First-principles data

Pd3Te8 (space group R-3), Pd_Te (q = 0) defect (4-fold site), supercell size: 33 atoms / HSE12s / density of states within about 0.4 eV of the Fermi level 0.455 states/eV per atom
Pd3Pt3Rh (space group R-3) / r2SCAN+SOC / density of states within about 0.4 eV of the Fermi level 1.489 states/eV per atom
Fe2Si (space group P-3m1) / HSE06 / density of states within about 0.4 eV of the Fermi level 0.393 states/eV per atom / spin polarisation near the Fermi level -28.77 % / largest spin moment on one atom 3.001 μB
Al3RhMg3Si2 (space group P31m) / TM / density of states within about 0.4 eV of the Fermi level 0.332 states/eV per atom
MnFeB8 (space group P2/m) / LDA / density of states within about 0.4 eV of the Fermi level 0.287 states/eV per atom / spin polarisation near the Fermi level -2.13 % / largest spin moment on one atom 0.428 μB
Ta5NbAs3P3 (space group P3m1) / HSE12s / density of states within about 0.4 eV of the Fermi level 0.139 states/eV per atom
AgPt6Zr (space group P4/mmm), Zn_Pt defect (next to 4 Ag and 8 Pt), 8.33% Zn doping / HISS / density of states within about 0.4 eV of the Fermi level 0.459 states/eV per atom
Al3Pd (space group P2_1/m), Cd_Al defect (3-fold site), 3.33% Cd doping / PBEsol / density of states within about 0.4 eV of the Fermi level 0.273 states/eV per atom
Sn2Si5 (space group P1), B_Si defect (site 10 of 10), 1-in-20 replacement / TM / density of states within about 0.4 eV of the Fermi level 0.108 states/eV per atom
AlAg7 (space group C2/m) / HSE06 / density of states within about 0.4 eV of the Fermi level 0.253 states/eV per atom
RuCo6 (space group R-3m), Fe substituting for Co (site 3 of 3), 4.17% Fe / optB88-vdW / density of states within about 0.4 eV of the Fermi level 1.325 states/eV per atom / spin polarisation near the Fermi level -37.08 % / net spin moment of the cell 35.05 μB / largest spin moment on one atom 2.487 μB
Au3Ag7In2 (space group P3m1), neutral In vacancy (next to 6 Ag and 6 In), 48-atom cell / r2SCAN+rVV10 / density of states within about 0.4 eV of the Fermi level 0.285 states/eV per atom